Q: What does r²SCAN+rVV10 give for Ir2P(100) on ZnTe(100) (remark: this method failed a lab check: work of separation)?
A: The W_sep is 2.45 J/m².

Q: What does a dielectric-dependent hybrid + spin-orbit coupling give for the junction between PbHf0.25Zr0.75O3 and Pb0.5Sr0.5TiO3, coherently strained to (001)-oriented NdScO3?
A: The valence band offset of PbHf0.25Zr0.75O3 with respect to Pb0.5Sr0.5TiO3 is -0.109 eV, the calculated Eg(PbZr0.75Hf0.25O3) is 2.882 eV and the calculated Eg(Sr0.5Pb0.5TiO3) is 2.633 eV.

Q: What does r²SCAN+rVV10 give for CaPdF6(01-12) on Bi2MgO6(101)?
A: The W_sep is 0.85 J/m², the minimum distance across the interface d_min is 2.02 angstrom and the interfacial dipole energy is -0.10 eV.

Q: What does r²SCAN+rVV10 give for In(101) on B-ended ScB2(11−21) (aluminium diboride structure)?
A: The W_sep is 1.90 J/m², the work of adhesion (capped at twice the metal surface energy) is 1.03 J/m², the Young contact angle θY is 0 deg and the interface spacing is 1.87 angstrom.

Q: What does r2SCAN meta-GGA give for IrSc on amorphous Al2O3 (remark: a learned potential made the glass; this method failed a lab check: effective work function on HfO₂)?
A: The effective metal work function is 3.614 eV.

Q: What does r²SCAN+rVV10 with HSE06 band edges give for AgGaS2(110) on SiO2(101) [P4_12_12]?
A: The valence band offset of AgGaS2 with respect to SiO2 is 3.06 eV and the conduction band offset of AgGaS2 with respect to SiO2 is -2.23 eV.

Task: estimate the r²SCAN+rVV10 result for the ML Bi2Te3/Au(111) interface.
Answer: work per unit area to rigidly separate the interface 0.772 J/m², interface distance d 2.633 angstrom, WF of the contact 5.252 eV and vacuum level change (sheet-covered minus bare surface) -0.778 eV

Q: What does r²SCAN+rVV10 give for Ti2O(0001) on Fe2O3(0001)?
A: The minimum distance across the interface d_min is 1.95 angstrom and the interfacial dipole energy is 1.35 eV.